Crystal	System	Theory	Remark	Solution energy (taking up bixbyite Lu2O3 and giving off hexagonal La2O3) [eV per Lu]	Doping-induced change in the vacuum level difference (dopant-side surface minus opposite surface) [eV]
free-standing (0001) La2O3 slab (hexagonal, P-3m1) comprising 6 cation layers	clean 2×2 slab cell, 1 Lu replacing La per 53 Å² cell, dopants in the surface cation layer, indices w.r.t. the 3.9 × 3.9 × 6.1 Å cell	r2SCAN on r2SCAN+rVV10 geometries	not checked against measurements	1.129	-0.19